Calculated properties

Calculations on orthorhombic Ba1 Mn2 Sb2 Sn2 Sr1 (#38) with PBEsol+DMFT yield a maximum dynamically screened moment of a d shell in the paramagnetic state of 3.678 μB and a maximum instantaneous local moment of a d shell of 3.780 μB.
Calculations on monoclinic Na1 O3 Zr1 (#12) with DFT (LDA) yield an average electron effective mass of 1.32 mₑ.
Calculations on orthorhombic Ag2 Pb1 Te3 (#44) with DFT (r2SCAN) yield a volume per atom of 34.6 Å³/atom.
With r2SCAN+D3(BJ), we obtain for monoclinic Au2 Ga2 S1 Se3 (#6) a ΔH_f of -0.49 eV per atom.